Computed values

Mo3GeSi2 in P4/mmm by PBEsol → formation enthalpy -0.11 eV per atom
PtNaPO4 in No. 140 by PBEsol → formation enthalpy -1.60 eV per atom
PbMn3 in No. 99 by MACE-MPA-0 (machine-learned potential) (remark: doubtful) → formation enthalpy 0.39 eV per atom
ordered AuBr0.5I0.5 in No. 101 by PBEsol+D3(BJ) → formation enthalpy -0.13 eV per atom
Sr2HFCl2 in P-4m2 by TPSS → formation enthalpy -2.47 eV per atom
TaWSSe3 in P3m1 by LDA (remark: doubtful: it includes the strain energy of another functional's geometry) → formation enthalpy -0.80 eV per atom
GaIr2Ti in No. 139 by r2SCAN+SOC → formation enthalpy -0.85 eV per atom
GaAl3PSb3 in No. 38 by PBEsol → formation enthalpy -0.15 eV per atom
BeZn5S4Te2 in Cm by PET-MAD-S 1.6 (machine-learned potential) → formation enthalpy -0.81 eV per atom
AlNiRh2 in No. 123 by PBEsol → formation enthalpy -0.52 eV per atom
Ga3BNSb3 in No. 8 by r2SCAN → formation enthalpy 0.12 eV per atom
ordered Al0.6Ga0.4As in No. 44 by r2SCAN → formation enthalpy -0.56 eV per atom
Be4NaP3 in No. 166 by r2SCAN+rVV10 (remark: doubtful: it includes the strain energy of another functional's geometry) → formation enthalpy -0.43 eV per atom
Cd2Mg2Cs4AsP3 in No. 42 by r2SCAN → formation enthalpy -0.65 eV per atom
PtCu2Ni3 in No. 12 by PBEsol → formation enthalpy -0.01 eV per atom
AlCuS2 in No. 156 by r2SCAN → formation enthalpy -0.85 eV per atom
Pd3IrSc4 in No. 123 by PBEsol+SOC (remark: doubtful: it includes the strain energy of another functional's geometry) → formation enthalpy -0.92 eV per atom
Ga4PAs2Sb in No. 111 by HSE06 (remark: doubtful: it includes the strain energy of another functional's geometry) → formation enthalpy -0.38 eV per atom
Sn3C3Si2 in No. 156 by r2SCAN → formation enthalpy 0.74 eV per atom
La2PdIrGa4 in Amm2 by PET-OMAD-S (machine-learned potential) (remark: doubtful: it relaxed to a cell whose proportions differ from the given one's by over 8%) → formation enthalpy -0.78 eV per atom
HfZr2Cu in P4/mmm by rMS-RPBEl → formation enthalpy -0.10 eV per atom
InAgCa2 in No. 225 by SevenNet-0 (machine-learned potential) → formation enthalpy -0.40 eV per atom
AlIn3AsSb3 in No. 160 by PBEsol → formation enthalpy -0.10 eV per atom
Zn3Ir6Mo2Cr in No. 65 by HSE06 → formation enthalpy -0.22 eV per atom
SrCa2Zr3N6 in C2/m by HSE06 → formation enthalpy -1.52 eV per atom
Ti4CN in I-4m2 by r2SCAN+SOC → formation enthalpy -1.11 eV per atom
MoZrSe3Te in No. 156 by LDA+SOC (remark: doubtful: it includes the strain energy of another functional's geometry) → formation enthalpy -0.76 eV per atom
SbAlSe3 in No. 160 by r2SCAN+rVV10 → formation enthalpy -0.58 eV per atom
Cd2As2O7 in C2/c by r2SCAN+rVV10 → formation enthalpy -1.46 eV per atom
Al2CaO4 in No. 11 by r2SCAN → formation enthalpy -3.33 eV per atom; vs measured: Al2CaO4 (P21/c): formation enthalpy = -2326.3 kJ/mol, or -3.4444 eV/atom (298.15 K)
GaAlMgO4 in No. 36 by LDA (remark: doubtful: it includes the strain energy of another functional's geometry) → formation enthalpy -2.83 eV per atom
Ge2Sn2S3Se in R3m by MS-PBEl → formation enthalpy -0.20 eV per atom